DFT results

CsO3Sb [C2/m] | PBE0 | computed direct band gap 4.35 eV | theoretical density 5.65 g/cm³ | energy above the lowest-energy combination of other phases 52 meV per atom